Simulation summary

* N5 Nb2 Ru2 Ta1 (P3m1): DFT (PBEsol) heat of formation -0.42 eV/atom
* Ga1 Zn3 (I4/mmm): hybrid DFT (HSE06) average volume per atom 15.9 Å3/atom
* Ni2 Y1 Zr2 (I4/mmm), lattice fixed to that of YTa₂Ni₂: DFT (r2SCAN) mean distance to the closest neighbouring atom 2.540 Å, mean distance between the zirconium site and the 4 closest atoms 2.573 Å
* La1 Ru1 (Pm3̄m): PET-OMAD-S (machine-learned potential) average volume per atom 21.1 Å3/atom